First-principles data

According to r2SCAN+rVV10, P63/mmc La(0001) on P63/mmc BN(0001) has a shortest nearest-neighbour distance across the interface of 2.87 Å and an interface dipole of 0.941 eV.